Computed values

r2SCAN meta-GGA gives LaInSe$_{2}$ [R3m, no. 160] (keeping the YInSe$_{2}$ lattice) a lowest optical phonon frequency at Γ (imaginary shown as negative) of 50.73 cm^-1.

rVV10 gives 1T-NbSe2 [P-3m1] (+3.6% shear strain between [11-20] and [0001]) a lowest optical phonon frequency at Γ (imaginary shown as negative) of 139.5 cm^-1.

DFT (PBEsol) predicts that K2Ca2PAs [P4mm] has a lowest optical phonon frequency at Γ (imaginary shown as negative) of 48.77 cm^-1, an average electronic part of the relative permittivity of 5.738 and a directionally averaged long-wavelength refractive index of 2.395.

r2SCAN meta-GGA gives InGaAlN$_{3}$ [P3m1, no. 156] (-3% equibiaxial strain in (11$\bar{2}$0)) a lowest optical phonon frequency at Γ (imaginary shown as negative) of 89.35 cm^-1, a direction-averaged lattice contribution to the thermal conductivity at 300 K of 70.40 W/m·K, a phonon thermal conductivity κ$_{ph}$ in the plane normal to c at 300 K of 85.66 W/m·K, a lattice thermal conductivity κ$_{L}$ along c at 300 K of 39.87 W/m·K and an orientation-averaged phonon thermal conductivity at 300 K for isotopically pure material of 72.41 W/m·K.